Calculated properties

According to DFT (r2SCAN), TaPt₇ in P4/mmm, tetragonal has a rigidity modulus of 95 GPa and an elastic modulus (E) of 255 GPa.